Task: estimate the N12 result for Sr3VN3 (Cmcm).
Answer: cell volume per atom 18.3 Å³ per atom

Task: estimate the RPA@PBEsol result for Mn2CoNi (Cmmm) (remark: doubtful: it includes the strain energy of another functional's geometry).
Answer: ΔE_f 0.10 eV per atom